First-principles data

gas-phase proton-transfer reaction SiCl4 + PH3 → PH2SiCl3 + HCl
functional: ωB97X-D3(BJ)
Si-P distance (new bond in the first product): 2.21 Å
Si-P Mayer bond order (new bond in the first product): 1.11
Hirshfeld charge on the Si in the first product: 0.29 e
H-Cl distance (new bond in the second product): 1.28 Å
H-Cl Mayer bond order (new bond in the second product): 0.99

gas-phase proton-transfer reaction SiH2Cl2 + PH3 → PH2SiHCl2 + H2
functional: ωB97X-D3(BJ)
Si-P distance (new bond in the first product): 2.22 Å
Si-P Mayer bond order (new bond in the first product): 1.09
Hirshfeld charge on the Si in the first product: 0.29 e
H-H distance (new bond in the second product): 0.76 Å
H-H Mayer bond order (new bond in the second product): 1.00